DFT results

DFT (PBEsol) predicts that Ca2LaBiO6 in C2/m has a lowest optical phonon at the zone centre (negative if imaginary) of -32.50 cm⁻¹, a mean electronic relative permittivity of 4.658 and a long-wavelength refractive index (mean over directions) of 2.158.

HSE12s gives Pd1 Ta4 in I4/mmm, tetragonal a lowest optical phonon at the zone centre (negative if imaginary) of 88.66 cm⁻¹.

PET-OMAD-S+D3(BJ) (machine-learned potential) gives Hf1 S6 Ti1 Zr1 in Cm, monoclinic (+1.2% strain applied along the [010] axis) a lowest optical phonon at the zone centre (negative if imaginary) of 61.61 cm⁻¹.

r²SCAN+rVV10 gives Sc2 Se1 Te2 in R3̄m, rhombohedral (strained +1.5% in shear between [11̄00] and [112̄0]) a lowest optical phonon at the zone centre (negative if imaginary) of 53.64 cm⁻¹.